Calculated properties

formula & case & theory & remark & defect-induced ΔEB(N 1s) (initial state, averaged over 2 atoms 3.4 Å from the defect center, lower of 2 distinct values there) [eV] & initial-state contribution to the defect-induced N 1s binding-energy shift ΔEB of an individual atom 3.4 Å from the defect center (algebraically higher of 2 distinct shifts at that distance) [eV] \\
\hline
TiN(001)/monoclinic ZrO2(010)/TiN(001) capacitor with excess oxygen (5.5 atoms/nm²) & Al on Ti's site (1.0 Å outside the electrode's outer plane; nearest its centre are Al at 0.0 Å, O at 1.7 Å and O at 1.8 Å) in a stack & PBEsol on r2SCAN geometries & atoms' shifts narrowly missed their lab check; one small model of the interface; atoms move off their sites & -0.36 & -0.26 \\